Within DFT-LDA, InAl₃P₃As [Pmm2] is found to have a volume per atom of 21.7 Å³ per atom.